Simulation summary

Task: estimate the MACE-MPA-0 (machine-learned potential) result for VAgO₃ (R-3).
Answer: highest zone-centre vibration of the computed cell 753.1 cm⁻¹

Q: What does PBEsol give for CsBe4P2As (P4/mmm) (remark: doubtful: the gap is so narrow that the bands may be inverted)?
A: The hole mass (harmonic mean over directions) is 0.287 m_e.

Task: estimate the MACE-MPA-0 (machine-learned potential) result for RhPdZnAl (P4mm) (at 3 GPa).
Answer: lowest optical phonon at the zone centre (negative if imaginary) 114.1 cm⁻¹

Task: estimate the RS-DDH result for Mg₃RbKGeP₄ (P2).
Answer: calculated smallest direct gap 2.280 eV

Task: estimate the PBEsol result for stannite-type SnCdCu₂S₄ (+2.4% uniaxial strain along [100]).
Answer: lowest optical phonon at the zone centre (negative if imaginary) 57.70 cm⁻¹

Task: estimate the HSE06 result for wurtzite-kesterite ZnAg₂SiS₄ (+1.5% biaxial strain in the (010) plane).
Answer: volume 21 Å³ per atom

Task: estimate the PET-OMat-S+D3(BJ) (machine-learned potential) result for VNbO5 (P4/nmm) (remark: without LO-TO splitting).
Answer: top optical phonon 942 cm⁻¹

Task: estimate the r2SCAN+SOC result for CaSrNI (P-3m1) (-1.5% biaxial strain in the (0001) plane).
Answer: volume 24 Å³ per atom

Q: What does TM give for La2Co2NiPtAs4 (C222)?
A: The net moment is 0.3 μB per atom.

Task: estimate the AM05+SOC result for Ir₂HfSc (Fm-3m).
Answer: density of states within about 0.2 eV of the Fermi level 0.761 states/eV per atom and mean Fermi velocity 4.600 10⁵ m/s

Task: estimate the PBEsol result for RhNi₃Mn₂Sc₂ (Fmmm).
Answer: bulk modulus 149 GPa

Experiment gives unstrained Li (bcc, Im-3m) a band gap of 0 eV (a metal, no gap).
Q: What does HSE06 give for Li (Im-3m) (+2.4% uniaxial strain along [001], other dimensions held)?
A: The calculated band gap is 0.0 eV.

Q: What does HISS give for FeMoV₂ (Fm-3m) (remark: without LO-TO splitting)?
A: The top optical phonon is 298 cm⁻¹.

Q: What does HSE12s give for MgSrSe₂ (R3m)?
A: The calculated band gap is 3.1 eV.

Q: What does PET-OMat-S (machine-learned potential) give for PbBa₄Te₅ (I4/mmm)?
A: The shear modulus (Hill average) is 16.14 GPa, the Young's modulus (Hill average) is 40.79 GPa, the elastic constant C11 is 49.34 GPa, the elastic constant C12 is 28.12 GPa, the elastic constant C13 is 9.01 GPa and the elastic constant C33 is 67.82 GPa.

Task: estimate the HSE06 result for Ca₃SeC₃ (Cmmm) (+1.5% uniaxial strain along [010], other dimensions held).
Answer: lowest optical phonon at the zone centre (negative if imaginary) 56.75 cm⁻¹